Q: What does DFT (r2SCAN) give for Ru3AuAl4 (Pmmm)?
A: The G is 119 GPa, the elastic modulus is 298 GPa, the Poisson coefficient is 0.26, the ρ is 9.19 g/cc, the bulk modulus is 203 GPa and the universal elastic anisotropy index is 0.02.

Task: estimate the DFT (r2SCAN) result for Ti<sub>4</sub>IrAu (P4/mmm, #123).
Answer: G 76.7 GPa, elastic modulus 199 GPa, Poisson coefficient 0.30, ρ 9.94 g/cc, bulk modulus 163 GPa and universal elastic anisotropy index 1.1

Q: What does DFT (r2SCAN) give for Sc<sub>3</sub>Rh<sub>4</sub>Cu (R-3m, #166)?
A: The G is 52.5 GPa, the elastic modulus is 142 GPa, the Poisson coefficient is 0.35, the ρ is 8.21 g/cc, the bulk modulus is 158 GPa and the universal elastic anisotropy index is 0.45.

Q: What does DFT (r2SCAN) give for ordered Mg<sub>0.125</sub>Zn<sub>0.875</sub> (Fm-3m, #225)?
A: The G is 14.7 GPa, the elastic modulus is 41.5 GPa, the Poisson coefficient is 0.41, the ρ is 6.65 g/cc, the bulk modulus is 75.6 GPa and the universal elastic anisotropy index is 1.5.

Q: What does DFT (r2SCAN) give for Y<sub>2</sub>Ni<sub>3</sub>PdAs<sub>4</sub> (P-4m2, #115)?
A: The G is 43.1 GPa, the elastic modulus is 117 GPa, the Poisson coefficient is 0.35, the ρ is 7.62 g/cc, the bulk modulus is 131 GPa and the universal elastic anisotropy index is 0.13.

Task: estimate the DFT (r2SCAN) result for La<sub>4</sub>Zn<sub>3</sub>O<sub>9</sub> (Pnma, #62).
Answer: G 50.3 GPa, elastic modulus 130 GPa, Poisson coefficient 0.30, ρ 6.68 g/cc, bulk modulus 106 GPa and universal elastic anisotropy index 0.19

Q: What does DFT (r2SCAN) give for Hf5MnZn4 (P4/mmm)?
A: The G is 63.9 GPa, the elastic modulus is 165 GPa, the Poisson coefficient is 0.29, the ρ is 11.6 g/cc, the bulk modulus is 133 GPa and the universal elastic anisotropy index is 0.79.

Q: What does DFT (r2SCAN) give for Pt<sub>2</sub>Ag<sub>3</sub>Au<sub>4</sub> (C2/m, #12)?
A: The G is 35.9 GPa, the elastic modulus is 100 GPa, the Poisson coefficient is 0.39, the ρ is 16.4 g/cc, the bulk modulus is 155 GPa and the universal elastic anisotropy index is 1.1.